Calculated properties

Within RPBE ΔSCF on r²SCAN+rVV10 geometries, a Cl atom (bonded to Si, and to Ta of the surface; one of 2 alike) of intact adsorbed SiH2Cl2 on distorted form of the adsorbate-free c-TaN(100) surface (areal coverage of 0.65 per square nanometer) (remark: not checked against measurements; the thin slab distorts; the surface is metastable, as it has a lower form; the slab is probably too thin, so it may be 0.4 eV off; at best metastable, as a reacted form is lower) is found to have a Cl 2p3/2 BE shift (after adding the work function of the surface without adsorbates, reference: Cl attached to Si in SiH$_2$Cl$_2$ vapor) of -3.38 eV. Within r²SCAN+rVV10, a stepped V(110) surface with a single Cu adatom at a close-packed step (remark: the program warned about an electronic state) is found to have a relative energy of the lower-edge step site (terrace = 0) of -0.225 eV. An O atom (bonded to 2 In, 1 Ga and 1 Zn; 2.82 Å from the defect) at an O vacancy with one H 3.4 Å away (charge -1; as H on metal; the missing O was bonded to 1 In, 1 Ga and 2 Zn; the metals nearest to the vacant site are In at 1.4 Å, In at 2.1 Å, In at 2.1 Å, Zn at 3.0 Å and Ga at 3.4 Å) in amorphous multicomponent oxide with In, Ga and Zn cations in a mole ratio of 4:2:3 was studied in DFT-r2SCAN (remark: not checked against measurements; a learned potential made the glass; metals trap two of the electrons, and in HSE06 such forms are almost never as stable as charge +1; without the cell's charged background, about 0.2 eV higher per unit of positive charge; with the core hole its sign may differ), where its initial-state contribution to the O 1s binding energy shift from the average over O atoms in the defect-free film equals 0.63 eV and its initial-state chemical shift of the O 1s XPS binding energy from the same atom's defect-free value equals 0.06 eV. Within dielectric-dependent range-separated hybrid r²SCAN, vanadium on Mo's site beside O on Te's site in free-standing monolayer 2H-MoTe2 (remark: the defect holds the carrier little better than the perfect sheet does; such values missed their lab check) is found to have a double acceptor level (−/2−) above E$_v$ of 2.10 eV, a double acceptor level (−/2−) below E$_c$ of -0.19 eV and a (-1/-2) charge transition level relative to the vacuum level of -3.30 eV. The etch step (*O)SiF3 + CF3(g) → *OCF3 + SiF3(g) (CF3• breaking the last Si-O back bond, from the O side; once the site has reacted with 1 HF) on amorphous SiO2 with 4.1 F per nm² (at a site where one Si atom starts bonded to F at 1.56, F at 1.56, F at 1.57, O at 1.60 Å, 1.45 nm² cell) was studied in r²SCAN+rVV10 (remark: this method missed its lab check on barriers; includes a rearrangement after desorption; one patch of a glass that a learned potential made; one site of one small amorphous model; semilocal DFT tends to lower or remove radicals' barriers; the surface is metastable, as it has a lower form), where its overall activation barrier including product desorption (maximum energy increase from any state to a subsequent one) equals 2.34 eV. the surface reaction H$_2$O* + I* → HI* + OH* on the Al-terminated Ni$_2$Al$_3$(10$\bar{1}$1) surface was studied in optB88-vdW//rev-vdW-DF2 (remark: not checked against measurements), where its ΔE of reaction with adsorbates at infinite separation equals 0.63 eV. A substitutional fluorine impurity at the oxygen site ($\mathrm{F_{O}}$) in HfZrO$_4$ (Cmmm) (Wyckoff site 4g with 1 Hf and 2 Zr neighbors at an average distance of 2.10 Å) was studied in DD-RSH-CAM (remark: a lower state may be missing; this method missed its lab check), where its donor level (+/0) below E$_c$ equals 0.65 eV. an O atom in an interstitial position near the boundary between orthorhombic Hf$_{0.5}$Zr$_{0.5}$O$_2$(100) and amorphous SiO$_2$ (0.8 Å into the amorphous SiO2 from interface 2, bonded to 1 O + 1 Si at charge +2, bonded to 1 Hf + 2 Si at charge -2, Fermi level at the VBM of orthorhombic Hf0.5Zr0.5O2, against O2 molecules) was studied in DFT-r2SCAN (remark: one site in one model; includes a wider rearrangement of the stack; its rebonding leaves an atom further out short of a bond; not checked against measurements), where its E$_{form}$(q = +2) equals -0.82 eV.